{"formula": "Mg₆Se₄TeS", "sg": "Cm, no. 8", "xc": "r2SCAN", "electron effective mass m* [m₀]": 0.23}
{"formula": "Mg4SeO3", "sg": "Pm-3m", "xc": "PBEsol", "electron effective mass m* [m₀]": 0.26}